Computed values

[r²SCAN] Zr substituting for Rh at the Σ5 (310)[001] symmetric tilt grain boundary in RhAl with the CsCl structure, substituting for Rh 2.1 Å from the boundary plane, one solute atom per 0.84 nm² (remark: not checked against measurements): segregation energy relative to a substitutional site in bulk RhAl (negative = favorable segregation) = -1.49 eV